First-principles data

(2×2)-O_hcp/Ru(0001) at θ_O = 0.25, surface Ru atom (bonded to H, O and 9 Ru, and to C of the adsorbate; 1.0 Å below the adsorbate-free surface's top heavy atom) beside the adsorbed product of the step Pt(MeCp)Me3 → C9H15Pt* + H* (Pt(MeCp)Me3 dissociates at a C-H bond of the ring's methyl), at a coverage of 0.99/nm² / RPBE ΔSCF on r2SCAN+rVV10 geometries (remark: its lab check passed, but had no case like this; the product may have lower forms) / Ru 3d5/2 BE (vs. E_F, one-point calibration to experiment) 280.10 eV / Ru 3d5/2 CLS relative to the substrate component 0.11 eV
pristine RuAl(110), surface Ru atom (bonded to 6 Al and 4 Ru, and to C of the adsorbate; 0.1 Å above the adsorbate-free surface's top heavy atom; one of 2 alike) beside intact adsorbed CF2, at a coverage of 1.00/nm² / PBEsol ΔSCF on r2SCAN+rVV10 geometries (remark: its lab check passed, but had no case like this; its calibration, in a metal, may not carry over; at best metastable, as a reacted form is lower) / Ru 3d5/2 BE (vs. E_F, one-point calibration to experiment) 278.92 eV